Calculated properties

With DFT-PBEsol, we obtain for Bi2FeHfO6 [P21/c, no. 14] a shear modulus (VRH average) of 52.08 GPa, a Young's modulus (Voigt–Reuss–Hill average) of 140.2 GPa, a maximum atom-resolved spin moment of 3.430 μB, a Poisson's ratio ν_H in the Hill approximation of 0.345, a polycrystalline longitudinal elastic wave velocity v_l of 4.779 km/s and an aggregate shear-wave velocity V_S of 2.322 km/s.
With hybrid DFT (HSE06), we obtain for Ra2TeH2 [I4/mmm] a shear modulus (VRH average) of 16.23 GPa, a Young's modulus (Voigt–Reuss–Hill average) of 41.18 GPa, an elastic modulus C11 of 63.88 GPa, an elastic modulus C12 of 12.16 GPa, an elastic modulus C13 of 18.13 GPa and an elastic modulus C33 of 44.14 GPa.